electron-induced cleavage of a free InH2(PH3) molecule into neutral InH2, the PH3⁺ fragment ion and 2 outgoing electrons by r²SCAN-D4//ωB97X-D3(BJ) (remark: not checked against measurements) -> thermochemical threshold energy at 0 K 10.07 eV
gas-phase reaction MgHCl → MgCl + H by a collision-limit estimate on PBE0-D3(BJ) (remark: not checked against measurements) -> log10 of an upper bound on the high-pressure rate constant in s⁻¹ (200 °C) -13.7, log10 of an upper bound on the high-pressure rate constant in s⁻¹ (300 °C) -8.5, log10 of an upper bound on the high-pressure rate constant in s⁻¹ (400 °C) -4.8